Computed values

[r2SCAN+U] FeH₂O₄V [P2₁/m]: atomic volume = 8.8 A^3/atom